First-principles data

Crystal & Symmetry & Case & Functional & Result \\
\hline
NbTaCN & Pm & Zr-for-Nb substitution (Zr$_\text{Nb}$) (site 3 of 3), substitution level 1/6 & GGA-PBE & near-Fermi-level density of states (DOS, window half-width ≈ 0.4 eV) 0.390 states/eV per atom \\
hafnium diselenide & - & free-standing 2D crystal, -0.8% in-plane biaxial strain & GGA-PBEsol & a-axis lattice constant 3.678 Å; thickness between the outermost atoms 3.177 Å \\
GeSi$_{3}$O$_{8}$ & Cmmm & neutral native O interstitial (O$_\text{i}$), supercell size: 24 atoms & AM05 & theoretical maximum gap around the Fermi energy 3.421 eV; theoretical E$_{LUMO}$ − E$_{HOMO}$ 3.421 eV \\
cadmium chloride & R$\bar{3}$m & free-standing 2D crystal, 3-layer stack & PBEsol+D3(BJ) & ionization energy 7.85 eV \\
beta-Zn$_{2}$BaP$_{2}$ & - & Se-for-P substitution (Se$_\text{P}$), substitution level 1/10 & r²SCAN+D3(BJ) & near-Fermi-level density of states (DOS, window half-width ≈ 0.4 eV) 0.133 states/eV per atom \\
B$_{3}$AlP$_{4}$ & P$\bar{4}$m2 & neutral P monovacancy (V$_\text{P}$) (next to 2 B), supercell size: 32 atoms, reference: pure elements & SevenNet-l3i5 (machine-learned potential) & E$_{form}$ 2.80 eV \\
La$_{4}$Se$_{3}$S & Pm$\bar{3}$m & N-for-S substitution (N$_\text{S}$), substitution level 1/4 & GGA-PBE & near-Fermi-level density of states (DOS, window half-width ≈ 0.4 eV) 0.596 states/eV per atom \\
MoP & Amm2 & neutral Mo interstitial, under +2% of biaxial strain in the (10-10) plane, 32-atom cell & GGA-PBE & largest atomic shift in the host crystal 0.626 Å \\